Calculated properties

| formula | space group | functional | remark | heat of formation [eV/atom] |
|---|---|---|---|---|
| TaV5Si2 | P-4m2 | PET-OMat-S (machine-learned potential) | - | -0.40 |
| Ga<sub>3</sub>PAs<sub>2</sub> | C222<sub>1</sub> | r²SCAN | - | -0.48 |
| Ba<sub>2</sub>Mg<sub>2</sub>ScBi<sub>4</sub> | C2/m | GGA-PBEsol | - | -0.72 |
| BeZnCd<sub>8</sub>S<sub>4</sub>Te<sub>6</sub> | Pm | GGA-PBEsol | - | -0.44 |
| Ba<sub>2</sub>PtAl<sub>2</sub> | R-3m | PET-OMAD-S (machine-learned potential) | - | -0.58 |
| Li2HfCl6 | R-3 | GGA-PBEsol | doubtful: it includes the strain energy of another functional's geometry | -1.91 |
| LaPtGeSi | P2<sub>1</sub>/m | HSE | doubtful: it includes the strain energy of another functional's geometry | -1.16 |
| Pt4NiAl5 | Cmmm | HSE | - | -1.02 |
| Ca<sub>3</sub>MgS<sub>2</sub>O<sub>2</sub> | Cmmm | r²SCAN | - | -2.35 |
| ScAg8Zn2 | C2/m | PET-OMAD-S (machine-learned potential) | - | -0.12 |
| IrCuS<sub>3</sub> | C2/m | r²SCAN | - | -0.37 |
| CoPtSe4 | P2/m | r2SCAN+rVV10 | - | -0.39 |
| Y<sub>6</sub>CSe<sub>3</sub>S<sub>2</sub> | C2/m | OFR2 | doubtful: it includes the strain energy of another functional's geometry | -1.88 |
| Ta<sub>2</sub>TiNb<sub>3</sub>W<sub>8</sub>Cr<sub>2</sub> | Pm | r²SCAN | - | 0.05 |
| W6Mo | C2/m | GGA-PBEsol | - | 0.00 |
| Cu2SnTeS2 | Cc | SevenNet-0 (machine-learned potential) | - | -0.26 |